Computed values

| Compound | Space group | Theory | Remark | Formation energy [eV/atom] |
|---|---|---|---|---|
| Co$_2$TaY$_2$ | Immm | PBEsol | - | -0.18 |
| In$_5$BAs$_4$Sb$_2$ | P3m1 | SG4 | - | 0.16 |
| FeOI | P2/c | vdW-DF-C09 | doubtful: it includes the strain energy of another functional's geometry | -1.14 |
| SnIn$_2$F$_6$ | Fm$\bar{3}$m | PBEsol | - | -2.09 |